First-principles data

an O vacancy with added N near the interface of amorphous Al2O3 on amorphous In3GaZn2O8, 5.2 Å into the amorphous Al2O3 from interface 1 by HSE06 (remark: one site in one model; this method missed its lab check) -> defect level (+1/0) above E_V of a-In₃GaZn₂O₈ 1.48 eV, defect level (0/-1) above E_V of a-In₃GaZn₂O₈ 2.00 eV
O-vacancy defect near the interface of an amorphous HfO₂ film on amorphous In₃GaZn₂O₈, distance to interface 1 = 0.5 Å, in a-In₃GaZn₂O₈, nearest neighbors 1 × Ga, 1 × Hf, 1 × Zn by HISS (remark: one site in one model; the glass itself may hold the carrier; a lower structure may be missing; the same calculation in HSE06 missed its lab check) -> defect level (+2/0) above E_V of a-In₃GaZn₂O₈ 2.32 eV